First-principles data

Calculations on Dy₂MoO₆ (dysprosium oxymolybdate) (C2/c) with r²SCAN+U (remark: 4f moments left out) yield a net moment of 0.00 μB/atom.
With DFT (r2SCAN), we obtain for CaS₄Sn₃ (R-3m) a density of 4.44 g/cm³, an energy above competing phases of 99 meV/atom and a cohesive energy of 3.82 eV/atom.